AuBa₄Ga (space group P4/mmm, no. 123), yttrium-for-barium substitution (YBa) (next to 5 Ba and 4 Ga), 1-in-16 replacement by HISS (remark: doubtful: this method may have relaxed the cell to another structure than the given one) => density of states within about 0.4 eV of the Fermi level 0.719 states/eV per atom
Ga₃IrSc₃ (space group C2/m, no. 12), mercury-for-gallium substitution (HgGa) (next to 1 Ga and 3 Ir), 1-in-18 replacement by MS0 => density of states within about 0.4 eV of the Fermi level 0.639 states/eV per atom
InPdTi₂ (space group P4/mmm, no. 123), silver-for-palladium substitution (AgPd), 1-in-8 replacement by HSE12s => density of states within about 0.4 eV of the Fermi level 0.881 states/eV per atom
ordered CoAl₁.₅Ga₀.₅ (space group Pn-3m, no. 224) by DFT-HSE06 => density of states within about 0.4 eV of the Fermi level 0.449 states/eV per atom
ZrTiGe (space group P-62m) by DFT-r2SCAN => density of states within about 0.4 eV of the Fermi level 0.678 states/eV per atom, energy of mixing from Zr2Ge and Ti2Ge in the P-62m structure 158.5 meV/atom
AgInZn (space group P3m1, no. 156), tin-for-indium substitution (SnIn), 1-in-9 replacement by DFT-HSE06 => density of states within about 0.4 eV of the Fermi level 0.288 states/eV per atom
B20 PtAl (space group P213), Mg substituting for Al, 25% Mg by WC => density of states within about 0.4 eV of the Fermi level 0.364 states/eV per atom
CaCo6As4 (space group P-6m2), Rh substituting for Co (11-fold site), 1 in 18 by DFT-r2SCAN => density of states within about 0.4 eV of the Fermi level 0.659 states/eV per atom